Calculated properties

| Compound | Space group | Case | Theory | Remark | Result |
|---|---|---|---|---|---|
| Pb5SnSe6 | C2/m, no. 12 | - | PET-OMat-S (machine-learned potential) | - | mean atomic volume 29.7 Å³/atom |
| HfTaNbC3 | P3m1 | - | PBEsol | - | density of states within about 0.4 eV of the Fermi energy 0.282 states/eV per atom |
| InGaPBi | P3m1 | - | PBEsol | - | mass density 6.264 g/cm^3; nearest-neighbor distance averaged over all atoms 2.580 Å; lattice parameter a 4.225 Å; unit-cell parameter c 7.279 Å; average distance between Bi and its 4 nearest neighbours 2.807 Å |
| BiSbSeTe2 | - | sheet, bilayer, one layer rotated by 180°, Te directly above Se | r2SCAN+D3(BJ) | doubtful | E_vac − E_VBM 5.04 eV |
| bismuth telluride (Bi2Te3) | - | sheet, parallel-stacked bilayer, Te on top of Te | LDA | - | E_vac − E_VBM 5.28 eV |
| PtNiSiGe | P21 | 2 + 2 superlattice | PBEsol | - | density of states within about 0.4 eV of the Fermi energy 0.312 states/eV per atom |
| Al2SeS | - | sheet, two layers, parallel, Se over Al | PW91 | doubtful | E_vac − E_VBM 5.89 eV |
| Pb4MnFeSe4Te2 | P3m1, no. 156 | 2/2 SL | WC | doubtful: it includes the strain energy of another functional's geometry | formation energy from the elements -0.29 eV per atom |